DFT results

compound & symmetry & method & bulk modulus [GPa] & expt. \\
\hline
phosphorus pentoxide (P$_{2}$O$_{5}$) & C2, #5 & r²SCAN+rVV10 & 42 & P2O5 (amorphous): bulk modulus = 24.8 GPa (293 K) \\
NbAuAl & P$\bar{6}$m2, #187 & DFT (r2SCAN) & 169 & - \\
YPdAs & P6$_{3}$mc, #186 & DFT (r2SCAN) & 108 & - \\
MnPtF$_{6}$ & R$\bar{3}$, #148 & DFT (r2SCAN) & 27 & - \\
Sc$_{2}$Al$_{7}$ & C2/m, #12 & DFT (PBE) & 80 & - \\
TaCoGe & Pnma, #62 & DFT (r2SCAN) & 233 & - \\
tetragonal thorium diarsenide & - & DFT (r2SCAN) & 97 & - \\
HfZn$_{3}$Ga$_{2}$ & P4/mmm, #123 & DFT (r2SCAN) & 107 & - \\